Simulation summary

harmonic transition-state theory on rev-vdW-DF2 predicts that scission of surface-bound Zn(C$_{2}$H$_{5}$)Cl into surface-bound ZnCl and C$_{2}$H$_{5}$ on Ir(111) (remark: this method missed its lab check on barriers) has a log10(k$_{rev}$/s⁻¹) at 300 °C, per site at unit coverages of 3.8 and a log₁₀ of the surface reaction probability per collision from the gas phase at 300 °C of 0.0. harmonic transition-state theory on r2SCAN+rVV10//rev-vdW-DF2 predicts that Ni(tmeda)Cl$_{2}$* + AlH(CH$_{3}$)$_{2}$* -> Ni(tmeda)Cl* + AlH(CH$_{3}$)$_{2}$Cl* on the Al-terminated (100) surface of NiAl (tmeda: tetramethylethylenediamine) (remark: the same calculation in rev-vdW-DF2 missed its lab check on barriers; a bond is so stretched that an adsorbate may be little more than its pieces; the barrier may be far too high, as the path may not begin at the reactant's lowest pose; only an estimate, as no saddle converged) has a log10(k$_{rev}$/s⁻¹) at 300 °C, per site at unit coverages of 9.5. harmonic transition-state theory on r2SCAN+rVV10//rev-vdW-DF2 predicts that SiH(ads) → H(ads) + Si(ads) on Ru(0001) at 11.8 nm⁻² F precoverage (supercell area of 1.02 nm²) (remark: the same calculation in rev-vdW-DF2 missed its lab check on clean surfaces' barriers; only an estimate, as no saddle converged) has a log10(k$_{rev}$/s⁻¹) at 300 °C, per site at unit coverages of 11.4. harmonic transition-state theory on optB88-vdW//rev-vdW-DF2 gives Al(CH$_{3}$)$_{2}$* + CuI* -> Al(CH$_{3}$)$_{2}$I* + Cu* on Al/Cu-terminated θ CuAl$_{2}$ (101) (remark: the same calculation in rev-vdW-DF2 missed its lab check on barriers; an adsorbate has partly split) a log10(k$_{rev}$/s⁻¹) at 300 °C, per site at unit coverages of 10.8.